Calculated properties

Q: What does PBEsol on HSE06 geometries give for the germanium–vacancy complex (Ge_Si–V_N) in β-Si3N4 (charge -2, spin 1/2, on the N site with 3 Si at a mean 1.74 Å, about Cs symmetry, nucleus: N with 2 Si at 1.69 to 1.72 Å and 1 Ge at 2.01 Å, 2.01 Å from the atom with the most spin)?
A: The isotropic ¹⁴N hyperfine coupling a is -2.51 MHz, the axial ¹⁴N hyperfine coupling b (A∥ = a + 2b) is -0.17 MHz, the quadrupole coupling eQVzz/h of ¹⁴N is -2.79 MHz and the net spin on the atom (in its Voronoi cell) is -0.003 electrons.

Q: What does r2SCAN on HSE06 geometries give for gallium on the nitrogen site (Ga_N) in wurtzite GaN (space group P63mc, hexagonal) (charge 0, spin 1, about C3v symmetry, nucleus: N with 4 Ga at 1.92 to 1.97 Å, 3.39 Å from the atom with the most spin, mean of 3 alike) (remark: in a test radical the isotropic part was over 25% off the all-electron value)?
A: The isotropic ¹⁴N hyperfine coupling a is 3.46 MHz and the axial ¹⁴N hyperfine coupling b (A∥ = a + 2b) is 0.99 MHz.